According to HSE06 on r2SCAN geometries, a Ga atom (neighbours O at 1.79, 1.85, 1.86 and 1.89 Å; nearest metal Zn at 2.83 Å; 3.77 Å from the defect) at interstitial H (charge +1; as a hydroxyl; nearest metals Ga at 2.4 Å, Zn at 2.4 Å, Zn at 2.5 Å, Zn at 2.8 Å and Ga at 2.9 Å) in amorphous InGaZnO$_{4}$ (remark: such values missed their lab check; a learned potential made the glass) has a quadrupole coupling C_Q of ⁷¹Ga of -17.4 MHz and a field-gradient asymmetry η of 0.37.